Computed values

DFT (r2SCAN) run on monoclinic HfO2 (P2_1/c), nearest-neighbor S_O–S_O pair (remark: the host may rearrange around S_O–S_O(+8); S_O–S_O(+8) may not be converged; a level of S_O–S_O may be missing) finished: metastable (8+/7+) CTL above the VBM = 0.36 eV